Relaxed structures from a DFT study of the reaction Si3H8* → SiH3SiH2* + SiH3* on Si-terminated NiSi2(111) precovered with 7.8 CO per nm²

They can include metastable forms and reference structures, such as a clean host or a free molecule. Learned potentials proposed many of the starting structures, and made any amorphous part.

A slab (C9Ni36O9Si72), relaxed in rev-vdW-DF2 with the first 54 atoms held:
126
Lattice="11.5344 0 0 -5.7672 9.9891 0 0 0 30" pbc="T T F"
Si 0 2.22 6
Si 3.845 2.22 6
Si 7.69 2.22 6
Si -1.922 5.55 6
Si 1.922 5.55 6
Si 5.767 5.55 6
Si -3.845 8.879 6
Si 0 8.879 6
Si 3.845 8.879 6
Ni 1.922 1.11 6.785
Ni 5.767 1.11 6.785
Ni 9.612 1.11 6.785
Ni 0 4.44 6.785
Ni 3.845 4.44 6.785
Ni 7.69 4.44 6.785
Ni -1.922 7.769 6.785
Ni 1.922 7.769 6.785
Ni 5.767 7.769 6.785
Si 0 0 7.57
Si 3.845 0 7.57
Si 7.69 0 7.57
Si -1.922 3.33 7.57
Si 1.922 3.33 7.57
Si 5.767 3.33 7.57
Si -3.845 6.659 7.57
Si 0 6.659 7.57
Si 3.845 6.659 7.57
Si 1.922 1.11 9.139
Si 5.767 1.11 9.139
Si 9.612 1.11 9.139
Si 0 4.44 9.139
Si 3.845 4.44 9.139
Si 7.69 4.44 9.139
Si -1.922 7.769 9.139
Si 1.922 7.769 9.139
Si 5.767 7.769 9.139
Ni 0 0 9.924
Ni 3.845 0 9.924
Ni 7.69 0 9.924
Ni -1.922 3.33 9.924
Ni 1.922 3.33 9.924
Ni 5.767 3.33 9.924
Ni -3.845 6.659 9.924
Ni 0 6.659 9.924
Ni 3.845 6.659 9.924
Si 0 2.22 10.709
Si 3.845 2.22 10.709
Si 7.69 2.22 10.709
Si -1.922 5.55 10.709
Si 1.922 5.55 10.709
Si 5.767 5.55 10.709
Si -3.845 8.879 10.709
Si 0 8.879 10.709
Si 3.845 8.879 10.709
Si 3.888 0.01 12.281
Si -1.913 3.326 12.268
Si 1.949 3.313 12.269
Si 5.796 3.339 12.282
Si 0.012 6.64 12.273
Si 3.886 6.608 12.276
Si -3.844 6.674 12.297
Si -5.726 9.97 12.278
Si 1.977 9.961 12.274
Ni 7.703 2.207 13.037
Ni -1.935 5.545 13.034
Ni 1.933 5.518 13.018
Ni 0.046 8.865 13.029
Ni 0.021 2.218 13.061
Ni 3.873 2.24 13.085
Ni 3.917 8.81 13.063
Ni -3.794 8.914 13.095
Ni 5.798 5.541 13.167
Si 9.633 1.07 13.73
Si 5.795 1.093 13.82
Si -0.015 4.443 13.808
Si 1.969 7.733 13.803
Si -1.879 7.757 13.831
Si 1.95 1.15 13.885
Si 3.861 4.446 13.924
Si 7.718 4.403 13.931
Si 5.849 7.764 13.954
Si 7.784 2.137 15.401
Si -0.005 2.174 15.413
Si 3.955 2.199 15.435
Si 1.914 5.466 15.369
Si -1.97 5.56 15.415
Si 0.133 8.841 15.375
Si 3.909 8.759 15.437
Si -3.755 8.965 15.448
Si 5.849 5.542 15.544
Ni 9.625 0.967 15.976
Ni 5.835 1.05 16.139
Ni -0.057 4.425 16.091
Ni 1.966 7.658 16.111
Ni -1.837 7.785 16.126
Ni 1.991 1.192 16.286
Ni 7.764 4.334 16.336
Ni 3.86 4.423 16.343
Ni 5.922 7.811 16.39
Si 9.718 3.132 16.925
Si 5.91 3.164 16.936
Si 1.858 3.392 16.867
Si 0.036 6.622 16.88
Si 3.794 6.633 16.935
Si -0.003 0.109 16.956
Si -1.724 9.896 16.955
Si 1.972 9.891 16.957
Si -3.645 7.064 17.263
C 2.8 0.822 18.083
C 4.648 3.943 18.136
C 7.867 5.227 18.073
C 5.082 7.339 18.156
C 9.909 2.109 18.623
C 11 0.878 18.707
C 1.424 3.668 18.661
C -0.054 6.703 18.718
C -3.379 8.022 18.983
O 2.631 1.172 19.203
O 7.881 4.938 19.221
O 4.407 4.147 19.274
O 5.351 7.421 19.305
O 9.187 2.282 19.568
O -0.22 0.463 19.786
O 1.228 3.951 19.758
O -0.105 6.698 19.871
O -3.06 7.936 20.082
